the gas-phase reaction AlCl2(NHtBu) → AlCl2(NH2) + Me2C=CH2 by ωB97M-V//PBE0-D3(BJ) (remark: not checked against measurements) -> reaction enthalpy at 298 K 58.4 kJ/mol, Gibbs energy of reaction at 298 K and 1 bar 4 kJ/mol, Gibbs energy of reaction at 500 K and 1 bar -35 kJ/mol, Gibbs energy of reaction at 700 K and 1 bar -74 kJ/mol
gas-phase protolysis MoH2Cp2 + HCOOH → MoH(HCOO)Cp2 + H2 by ωB97M-V//ωB97X-D3(BJ) (remark: this method missed its lab check on transition metals' reaction enthalpies) -> reaction enthalpy at 298 K -16.6 kJ/mol, Gibbs energy of reaction at 100 °C and 1 bar 2.3 kJ/mol, Gibbs energy of reaction at 200 °C and 1 bar 7.5 kJ/mol, Gibbs energy of reaction at 300 °C and 1 bar 12.3 kJ/mol, Gibbs energy of reaction at 400 °C and 1 bar 17.0 kJ/mol
gas-phase reaction Zn(dmap)2 + H2O → Zn(OH)(dmap) + Hdmap, dmap: 1-dimethylamino-2-propoxo by ωB97M(2)//PBE0-D3(BJ) (remark: not checked against measurements) -> reaction enthalpy at 298 K 51.5 kJ/mol
gas-phase reaction SnH3(vinyl) → SnH2 + C2H4 by CCSD(T)//PBE0-D3(BJ) (remark: not checked against measurements) -> reaction enthalpy at 298 K 55.3 kJ/mol
gas-phase reaction Se(NEtMe)2 + H2O → Se(NEtMe)(OH) + HNEtMe by CCSD(T)//PBE0-D3(BJ) (remark: not checked against measurements) -> reaction enthalpy at 298 K 29.6 kJ/mol
gas-phase reaction CuO → Cu + O by RPBE//PBE0-D3(BJ) (remark: not checked against measurements) -> reaction enthalpy at 298 K 311.7 kJ/mol
gas-phase reaction B(NEt2)3 + HF → BF(NEt2)2 + HNEt2 by ωB97M(2)//PBE0-D3(BJ) (remark: not checked against measurements) -> reaction enthalpy at 298 K -69.3 kJ/mol
gas-phase reaction SiH3(NsBu2) + NH3 → SiH2(NH2)(NsBu2) + H2 by PBE0-D3(BJ) -> reaction enthalpy at 298 K -48.8 kJ/mol, reaction entropy at 298 K and 1 bar -45 J/(mol K)
the gas-phase protolysis Nb((CH3)3CN)(N(CH3)2)3 + HCl → Nb((CH3)3CN)(N(CH3)2)2Cl + HN(CH3)2 by PBE0-D3(BJ)//ωB97X-D3(BJ) (remark: the same calculation in ωB97M-V missed its lab check on transition metals' reaction enthalpies) -> reaction enthalpy at 298 K -101.0 kJ/mol
the gas-phase reaction Rh(EtCp)(chd) → Rh(cyclo[CH2CHCHCHCHCH]) + EtCpH, EtCpH: 1-ethylcyclopentadiene, chd: 1,3-cyclohexadiene by ωB97M(2)//PBE0-D3(BJ) (remark: not checked against measurements; a ground state's spin is unsure) -> reaction enthalpy at 298 K 390.0 kJ/mol
gas-phase reaction Cu(acac)2 → Cu(acac) + acac, acac: acetylacetonate by ωB97M(2)//PBE0-D3(BJ) (remark: not checked against measurements) -> reaction enthalpy at 298 K 273.1 kJ/mol
RuOF4 + SiCl3 → RuOF3 + SiCl3F (abstraction, gas phase) by PW6B95-D3(BJ)//ωB97X-D3(BJ) (remark: the same calculation in ωB97M-V missed its lab check on transition metals' reaction enthalpies) -> reaction enthalpy at 298 K -355.8 kJ/mol
gas-phase reaction Ru(cyclo[CHCHCHCHN])(EtCp) + C6H5OH → Ru(OC6H5)(EtCp) + cyclo[CHCHCHCHNH], second reactant: a molecular model of a phenolic hydroxyl; surface modeled: an oxidised carbon mask, or a resist by PW6B95-D3(BJ)//ωB97X-D3(BJ) (remark: not checked against measurements; the new group bends back onto the metal, which a surface may not allow) -> reaction enthalpy at 298 K 124.5 kJ/mol
gas-phase silylation reaction Ga(C2H5)3 + Si2H6 → Ga(C2H5)2(SiH3) + SiH3CH2CH3 by ωB97M-V//ωB97X-D3(BJ) (remark: not checked against measurements) -> reaction enthalpy at 298 K -30.0 kJ/mol, Gibbs energy of reaction at 100 °C and 1 bar -38.3 kJ/mol, Gibbs energy of reaction at 200 °C and 1 bar -40.5 kJ/mol, Gibbs energy of reaction at 300 °C and 1 bar -42.6 kJ/mol, Gibbs energy of reaction at 400 °C and 1 bar -44.7 kJ/mol
the gas-phase silylation TaCl5 + SiHCl3 → Ta(SiCl3)Cl4 + HCl by r²SCAN-D4//ωB97X-D3(BJ) (remark: not checked against measurements) -> reaction enthalpy at 298 K 128.5 kJ/mol
gas-phase oxidative addition IrCp + Si2H6 → Ir(SiH3)2Cp by CCSD(T)//ωB97X-D3(BJ) (remark: the same calculation in ωB97M-V missed its lab check on transition metals' reaction enthalpies; strong spin-orbit coupling is left out) -> reaction enthalpy at 298 K -359.5 kJ/mol
gas-phase reaction WOF2 → WOF + F by PBE0-D3(BJ) -> reaction enthalpy at 298 K 560.7 kJ/mol, reaction entropy at 298 K and 1 bar 145 J/(mol K)
the gas-phase reaction SbH2(OiPr) → SbH2(OH) + propene by ωB97M(2)//PBE0-D3(BJ) (remark: not checked against measurements) -> reaction enthalpy at 298 K 68.1 kJ/mol
the gas-phase reaction TaBr5 → TaBr4 + Br by PBE0-D3(BJ) (remark: not checked against measurements) -> reaction enthalpy at 298 K 274.0 kJ/mol, reaction entropy at 298 K and 1 bar 145 J/(mol K)
gas-phase reaction InH2(CF3) → InH + CHF3 by CCSD(T)//PBE0-D3(BJ) (remark: not checked against measurements) -> reaction enthalpy at 298 K -46.6 kJ/mol
gas-phase oxidative addition Ru(chd)(CO)2 + HCl → RuH(chd)Cl(CO)2, chd: 1,3-cyclohexadiene by PBE0-D3(BJ)//ωB97X-D3(BJ) (remark: the same calculation in ωB97M-V missed its lab check on transition metals' reaction enthalpies; the path may end in a higher isomer of the product) -> reaction enthalpy at 298 K -94.5 kJ/mol
the gas-phase reaction RuOF2 → RuOF + F by PBE0-D3(BJ) (remark: not checked against measurements; a ground state's spin is unsure) -> reaction enthalpy at 298 K 409.0 kJ/mol, reaction entropy at 298 K and 1 bar 134 J/(mol K)
the gas-phase addition MoO2I2 + BH3 → MoH(O)(BH2O)I2 by PBE0-D3(BJ)//ωB97X-D3(BJ) (remark: not checked against measurements) -> reaction enthalpy at 298 K -114.0 kJ/mol
gas-phase reaction HfCp2Me2 + HF → HfCpMe2F + CpH by ωB97M(2)//PBE0-D3(BJ) (remark: not checked against measurements) -> reaction enthalpy at 298 K -9.5 kJ/mol